DFT results

1. tetragonal ordered Mg₀.₂₅Cd₀.₂₅Zn₀.₅Te in I4̄: HSE06 theoretical band gap 2.29 eV
2. monoclinic TlLu₇Y₈O₁₆(O₂)₈ in Cm: HSE06 theoretical band gap 4.01 eV
3. orthorhombic Ba₂Ca₂Bi₃ in Fdd2: r²SCAN+rVV10 theoretical band gap 0.00 eV
4. orthorhombic Mg₂(BO₃)F in Pnma: HSE06 theoretical band gap 6.59 eV
5. rhombohedral KYTe₂ in R3̄m: r²SCANh theoretical band gap 2.17 eV
6. tetragonal Ag₂CdSnTe₄ in I4̄2m, start: HSE06: GW (G₀W₀@HSE06) theoretical band gap 0.79 eV
7. triclinic Sc₁₅In₁₆VS₄₈ in P1: HSE06+D3 theoretical band gap 2.01 eV
8. tetragonal Ti₂VPd in P4/mmm: r2SCAN theoretical band gap 0.00 eV
9. Ca3Ga2O6 in Pc: HSE06 theoretical band gap 4.89 eV
10. orthorhombic CdZnAsBr in Pmma: HSE06 theoretical band gap 1.97 eV
11. monoclinic LiNdO₂ in P2₁/c: DD-RSH-CAM (remark: 4f levels left out) theoretical band gap 6.35 eV
12. Cu2CdSnTe2Se2 in C2: HSE06 theoretical band gap 0.70 eV
13. K6OTe2 in Fm-3m: HSE06 theoretical band gap 2.21 eV
14. rhombohedral ZnSn(BO₃)₂ in R3̄: G0W0 with spin-orbit coupling theoretical band gap 6.04 eV
15. OsSi7O16 in P1: HSE06 theoretical band gap 2.41 eV
16. orthorhombic Rb₂Cu₂ZrTe₄ in C222: r²SCAN+rVV10 theoretical band gap 1.41 eV